Computed values

Within LAK ΔSCF on r2SCAN geometries, an O atom (neighbours In at 2.03 Å (which has 4 O), In at 2.05 Å (4 O), In at 2.17 Å (6 O); 2.59 Å from the defect) at an O vacancy (charge +2; the missing O was bonded to 4 In; nearest metals In at 2.4 Å, In at 2.5 Å, In at 2.5 Å, In at 2.7 Å and Zn at 3.5 Å) in amorphous indium zinc oxide with an atomic In:Zn ratio of 2:1 (remark: not checked against measurements; a learned potential made the glass; without the cell's charged background, about 0.2 eV higher per unit of positive charge) is found to have an oxygen 1s core-level binding energy minus its mean value in the film without defects of 0.27 eV.
Within r2SCAN ΔSCF on HSE06 geometries, an O atom (bonded to 2 Si at 1.64 to 1.65 Å with an angle of 137°; 2.6 Å from the defect's centre; 0.2 Å into the Si0.75Ge0.25 from the Si0.75Ge0.25/SiO2 interface at the channel's lower face) at interstitial H (charge +1; 1.4 Å into the amorphous SiO2 from the Si0.75Ge0.25/SiO2 interface at the channel's lower face) in a stack of HfO2/SiO2/Si0.75Ge0.25(001) (channel strained to Si) (remark: atoms' shifts narrowly missed their lab check; one small model of the interface; the alloy is an ordered stand-in; not converged with the cell's size) is found to have a ΔEB(O 1s) relative to the same atom in the defect-free system of 0.11 eV.
An O atom (neighbours Ga at 1.86 Å (which has 4 O), Zn at 1.93 Å (4 O), Ga at 1.96 Å (5 O); 3.63 Å from the defect) at an O vacancy holding one H (charge -1; as H on metal; the missing O was bonded to 2 Ga and 1 Zn; nearest metals Ga at 1.2 Å, Ga at 1.7 Å, Zn at 2.7 Å, Ga at 3.5 Å and Zn at 3.6 Å) in amorphous gallium zinc oxide with an atomic Ga:Zn ratio of 1:1 was studied in r2SCAN ΔSCF (remark: not checked against measurements; a learned potential made the glass; metals trap two of the electrons; without the cell's charged background, about 0.2 eV higher per unit of positive charge), where its oxygen 1s core-level binding energy minus its mean value in the film without defects equals -0.01 eV.
An O atom (neighbours Ga at 1.87 Å (which has 4 O), Ga at 1.93 Å (4 O), Ga at 1.95 Å (5 O); 2.26 Å from the defect) at an O vacancy (charge 0; the missing O was bonded to 1 In and 2 Ga; nearest metals Ga at 1.6 Å, Ga at 2.1 Å, In at 2.2 Å, Ga at 3.0 Å and Ga at 3.3 Å) in amorphous indium gallium oxide with an atomic In:Ga ratio of 1:5 was studied in r2SCAN ΔSCF (remark: not checked against measurements; a learned potential made the glass), where its oxygen 1s core-level binding energy minus its mean value in the film without defects equals 0.39 eV.
The O atom (of those within 4 Å) whose 1s level changes most at interstitial H (charge -1) in amorphous oxide with a metal composition of In:Ga:Zn = 3:2:1 was studied in LAK ΔSCF on r2SCAN geometries (remark: not checked against measurements; a learned potential made the glass; without the cell's charged background, about 0.2 eV higher per unit of positive charge; some sites aren't minima in HSE06; some sites include a lasting rearrangement of the glass; most sites probably have a lower form), where its mean O 1s binding energy of 32 sites minus that of all O atoms in the defect-free film equals -0.24 eV, its O 1s core-level shift (CLS) from the mean O 1s BE of the defect-free film, minimum across 32 sites equals -0.88 eV, its highest O 1s core-level shift among 32 sites, relative to the mean O 1s binding energy of the defect-free film equals 0.77 eV, its chemical shift of the O 1s binding energy with respect to its average in the defect-free film, averaged over the 7 O atoms bound to 2 In and 1 Ga equals -0.22 eV, its chemical shift of the O 1s binding energy with respect to its average in the defect-free film, averaged over the 5 O atoms bound to 2 In and 2 Ga equals -0.03 eV and its chemical shift of the O 1s binding energy with respect to its average in the defect-free film, averaged over the 6 O atoms bound to 3 In and 1 Zn equals -0.45 eV.
Within HSE06 ΔSCF, an O atom (bonded to 1 S at 1.50 Å and 1 Zn at 2.04 Å with an angle of 128°; bonded to the added S; 1.5 Å into the amorphous InGa3Zn2O8 from the interface) at an O vacancy with added S (charge +6; 0.3 Å into the amorphous InGa3Zn2O8 from the interface) in a stack of amorphous Al2O3 on amorphous InGa3Zn2O8 (remark: atoms' shifts narrowly missed their lab check; one small model of the interface; includes a wider rearrangement of the stack; an unsure alignment; atoms move off their sites; the passivant doesn't stay bonded at the defect) is found to have a ΔEB(O 1s) relative to the same atom in the defect-free system of 2.73 eV.
An O atom (bonded to 2 Si at 1.60 to 1.64 Å with an angle of 118°; 1.5 Å into the amorphous SiO2 from the interface) in a stack of a-SiO2 on (001)-oriented β-Ga2O3 was studied in HSE06 ΔSCF (remark: atoms' shifts narrowly missed their lab check; one small model of the interface; includes this model's interface dipole), where its ΔBE of O 1s (reference: mean line inside β-Ga2O3) equals 0.84 eV.
An O atom (in C2H3O2; bonded to C, and to Zn of the surface; one of 2 alike) of reacted acetic acid (split into C2H3O2 (on Zn) and H (on F)) on fluorinated wurtzite ZnO(0001), with 5.6 bridging F per nm² (coverage 0.92 per nm²) was studied in PBEsol ΔSCF on r2SCAN+rVV10 geometries (remark: not checked against measurements; the slab has an unscreened polarization field; other products may be lower), where its O 1s binding energy shift relative to O bonded to C in gas-phase AcOH equals -1.01 eV.
An O atom (bonded to 1 H at 0.97 Å, 1 Ga at 1.86 Å and 1 In at 2.35 Å; bonded to the added H; 6.3 Å into the amorphous InGaZnO4 from the interface) at C on O's site with added H (charge +5; 5.2 Å into the amorphous InGaZnO4 from the interface) in a stack of amorphous InGaZnO4 capped with amorphous SiO2 was studied in HSE06 ΔSCF (remark: atoms' shifts narrowly missed their lab check; one small model of the interface; includes a wider rearrangement of the stack; an unsure alignment; atoms move off their sites), where its ΔEB(O 1s) relative to the same atom in the defect-free system equals 1.54 eV.
Within PBEsol ΔSCF on HSE06 geometries, an O atom (bonded to 3 Zr at 2.00 to 2.58 Å; 2.4 Å from the defect's centre; 5.4 Å into the amorphous ZrO2 from the other interface) at interstitial H (charge -1; 5.2 Å into the amorphous ZrO2 from the interface) in a stack of amorphous Al2O3 capped with amorphous ZrO2 (remark: atoms' shifts narrowly missed their lab check; one small model of the interface; includes a wider rearrangement of the stack) is found to have a ΔEB(O 1s) relative to the same atom in the defect-free system of -0.15 eV, an initial-state part of the defect-induced O 1s BE shift (same atom, with vs. without the defect) of -0.14 eV and a contribution of final-state screening to the oxygen 1s XPS shift compared with the same atom without the defect of -0.01 eV.
An O atom (in a molecule with no bond to the surface; bonded to H and C; accepting 2 H bonds from O, donating an H bond to O) of intact adsorbed BuOH on hydroxylated α-Al2O3(0001) surface with 15.3 bridging OH groups per nm² (coverage 0.73 per nm²) was studied in PBEsol ΔSCF on r2SCAN+rVV10 geometries (remark: not checked against measurements), where its core-level O 1s binding-energy shift (relative to O bonded to H and C in gaseous BuOH) equals -1.95 eV.
An O atom (bonded to O and Hf of the surface; accepting an H bond from O) of adsorbed atomic O on hydroxylated (001) surface of monoclinic HfO2 with 7.6 bridging OH groups per nm² (coverage 0.95 per nm²) was studied in HSE06 ΔSCF on r2SCAN+rVV10 geometries (remark: not checked against measurements; less sure, as electrons probably drifted into a level that the hole pulls down), where its O 1s binding energy shift relative to O bonded to 2 H in gas-phase H2O equals -3.06 eV.
Within r2SCAN ΔSCF on r2SCAN+rVV10 geometries, an O atom (in O2; bonded to O, and to 2 Pt of the surface) of reacted O3 (split into O2 (on Pt) and O (on Pt)) on bare Pt(111) (coverage 0.94 per nm²) (remark: not checked against measurements; other products may be lower) is found to have a core-level O 1s binding-energy shift (relative to O bonded to 2 O in gaseous O3, after adding the adsorbate-free surface's work function) of -10.21 eV, an initial-state part of the O 1s shift (relative to O bonded to 2 O in gaseous O3, after adding the adsorbate-free surface's work function) of -4.33 eV and a final-state (screening) part of the O 1s shift (relative to O bonded to 2 O in gaseous O3, after adding the adsorbate-free surface's work function) of -5.88 eV.
Within PBEsol ΔSCF on r2SCAN+rVV10 geometries, an O atom (in O2; bonded to O) of reacted O3 (split into O (on N) and O2 (on Si)) on a-Si3N4 carrying 4.3 F and 4.3 NH per square nanometre (coverage 0.86 per nm²) (remark: not checked against measurements; one small patch, and a learned potential made the glass; the surface is metastable, as it has a lower form; other products may be lower; less sure, as electrons probably drifted into a level that the hole pulls down) is found to have a core-level shift of O 1s with respect to the O bonded to 2 O in gaseous O3 of -10.47 eV.
An O atom (neighbours Ga at 1.84 Å (which has 4 O), Zn at 1.92 Å (4 O), Zn at 1.92 Å (4 O)) in amorphous gallium zinc oxide with an atomic Ga:Zn ratio of 1:2 (defect-free, quenched sample 6) was studied in r2SCAN ΔSCF (remark: not checked against measurements; a learned potential made the glass), where its oxygen 1s core-level binding energy minus its mean value in the film without defects equals -0.37 eV.
An O atom (bonded to 2 Si at 1.65 to 1.66 Å with an angle of 142°; 2.1 Å from the defect's centre; 0.1 Å into the Si0.5Ge0.5 from the Si0.5Ge0.5/SiO2 interface at the channel's upper face) at a Si dangling bond (backed by one Ge, one O and one Si) with added F (charge 0; 0.2 Å into the Si0.5Ge0.5 from the Si0.5Ge0.5/SiO2 interface at the channel's upper face) in a stack of HfO2/SiO2 on Si0.5Ge0.5(001) strained to Si was studied in PBEsol ΔSCF on HSE06 geometries (remark: atoms' shifts narrowly missed their lab check; one small model of the interface; the alloy is an ordered stand-in; includes this model's interface dipole), where its O 1s binding energy shift with respect to the average peak position within the amorphous SiO2 on top of the channel without the defect equals -0.85 eV, its ΔEIS(O 1s) relative to the mean line in defect-free amorphous SiO2 on the channel's upper face equals 0.26 eV and its screening contribution to the O 1s CLS vs. the mean line in defect-free amorphous SiO2 on the upper face of the channel equals -1.11 eV.